| crystal | system | functional | result |
|---|---|---|---|
| TS2 for Ge–Si bond cleavage in Ge(SiH₃)(OH)F-SiH₃ (SiGe cluster model) by aqueous HF₂⁻ | 3 further explicit waters, etchant at 1 mol/L, associative path; at this point: Ge-Si breaks | ωB97M-V/SMD//B3LYP-D4 | Ge-Si Wiberg bond order (bond to the leaving group) 0.12; intrinsic atomic orbital charge on the central Ge 1.37 e; intrinsic atomic orbital charge on the leaving Si -0.28 e |
| aqueous Ge(OH)2-Si on an edge of a ten-atom cage cut from silicon and capped with H, as on a (100) face, with Si elsewhere | dash indicates the target bond, before onset of attack | ωB97M-V/SMD//B3LYP-D4 | Ge-Si Wiberg bond order (bond to the leaving group) 0.92; intrinsic atomic orbital charge on the central Ge 0.92 e; intrinsic atomic orbital charge on the leaving Si 0.02 e; HOMO energy -8.940 eV; LUMO energy (may be a diffuse state) 0.326 eV |
| the first transition state in the aqueous oxidation of the Ge-Si bond of Ge(OH)3-SiH3 (a cluster model of SiGe) by H2SO5 | 3 further explicit waters, etchant at 1 mol/L, its parts already together, multistep oxidation; at this point: Si-O forms, Ge-Si breaks and 2 H transfers | ωB97M-V/SMD//B3LYP-D4 | Ge-Si Wiberg bond order (bond to the leaving group) 0.81; intrinsic atomic orbital charge on the central Ge 1.28 e; intrinsic atomic orbital charge on the leaving Si 0.57 e |